YbPdSn (Pnma) by r²SCAN → interband ε2 (0.5 eV) 85, interband ε2 (0.75 eV) 53, interband ε2 (1 eV) 30, interband ε2 (1.25 eV) 20, interband ε2 (1.5 eV) 17, interband ε2 (2 eV) 13
Ni₂AuAl₃ (P4/mmm, No. 123) by r²SCAN → width of hyperbolic range 0.00 eV, mean interband ε2 from 800 to 2500 nm 9.6